Computed values

## low-density amorphous InGaZnO4 (5.24 g/cm³), Ga atom (bonded to 5 O; to 4 O without the defect; 2.54 Å from the defect) at interstitial H (charge -1; as a hydroxyl; nearest metals Ga at 2.5 Å, In at 2.6 Å, In at 2.9 Å, Ga at 2.9 Å and In at 3.0 Å)
HSE06 on r2SCAN geometries results
remark: such values missed their lab check; a learned potential made the glass; metals trap two of the electrons, and in HSE06 such forms are almost never as stable as charge +1; includes a lasting rearrangement of the glass; the sign means little, as η is near 1
NQCC C_Q for Ga-71: 20.6 MHz

## amorphous Ga2O3 (a-Ga2O3), Ga atom (neighbours O at 1.86, 1.93, 1.95, 1.96 and 2.00 Å; nearest metal Ga at 2.81 Å; 2.33 Å from the defect) at interstitial H (charge +1; as a hydroxyl; nearest metals Ga at 2.3 Å, Ga at 2.3 Å, Ga at 2.8 Å, Ga at 2.8 Å and Ga at 3.2 Å)
LAK on r2SCAN geometries results
remark: such values missed their lab check; a learned potential made the glass
NQCC C_Q for Ga-71: 9.5 MHz
EFG asymmetry parameter η: 0.53